Task: estimate the DFT (LDA) result for Fe substituting for Co (site 1 of 2) in RuCo4Si10 in C2/m (1 in 8).
Answer: DOS within ~0.4 eV of EF 0.430 states/eV per atom